Simulation summary

When DyZrPd6(111) surface [Fm-3m] (slab: large) is calculated with RPBE, the adsorption energy of H by RPBE is -0.66 eV, the adsorption energy of CO by RPBE is -1.60 eV and the adsorption energy of H less that of CO by RPBE is 0.93 eV.